Calculated properties

[HSE06 hybrid DFT] Zn4H2SCl4 in I41/amd: enthalpy of formation = -0.85 eV atom⁻¹
[r2SCAN meta-GGA] monoclinic CsHgAlTe3 in P21/c, No. 14: total magnetic moment per atom = 0.00 μ_B/atom
[HSE06 hybrid DFT] ReGaGe in I4mm: calculated band-gap energy = 0.43 eV
[r2SCAN meta-GGA] hexagonal SrNi2Ge(10-13) surface in P63/mmc, No. 194, no spin: workfunction = 3.37 eV
[r²SCAN+rVV10] hexagonal TaAu2 in P6/mmm, No. 191: mass per unit volume = 18.82 g cm⁻³, cohesion energy = 5.39 eV atom⁻¹, density of states at the Fermi level = 0.271 per eV per atom
[r2SCAN meta-GGA] rhombohedral Mg2Pt3O8 in R3m, No. 160: B_0 = 118 GPa
[r2SCAN meta-GGA] Tb5Fe12As7 in P4/mmm (remark: 4f levels left out): calculated band-gap energy = 0.00 eV
[r2SCAN meta-GGA] CaV6O16 in Pm, temperature: 300: phonon thermal conductivity along the c axis at 300 K from r2SCAN Boltzmann transport calculations = 1.74 W m-1 K-1
[r²SCAN+rVV10] Sn2GeTeSe2 in Pnma: atomic volume = 27.8 Å³ per atom
[DFT (PBEsol)] orthorhombic Ir4Ga5P(120) surface in Pna21, No. 33: workfunction = 4.53 eV
[r²SCAN+rVV10] Cs8AuTl6In5 in R-3c: modulus of rigidity = 8 GPa, Young's modulus = 20 GPa
[Boltzmann equation in r²SCAN+rVV10] orthorhombic KAlO2 in Pbca, No. 61, temperature: 300: mean fractional phonon linewidth ⟨Γ/ω⟩ at T = 300 K from vdW-corrected r²SCAN = 5.5 %, relative coherence contribution to the lattice thermal conductivity at 300 K (dispersion-corrected r2SCAN) = 53 %
[r²SCAN's bands fitted to HSE06's (with spin-orbit coupling)] rock-salt PbTe in Fm-3m, No. 225: bandgap of the input band structure (HSE06 with SOC) = 0.20 eV
[HSE06 hybrid DFT] monoclinic KNaCu6S4 in Cm, No. 8: calculated band-gap energy = 1.32 eV
[r2SCAN meta-GGA] tetragonal BaSrHgSn in P4/nmm, No. 129: modulus of rigidity = 22 GPa, Young's modulus = 53 GPa
[HSE06 hybrid DFT] rhombohedral MgHgO2 in R-3m, No. 166: calculated minimum direct band gap = 3.68 eV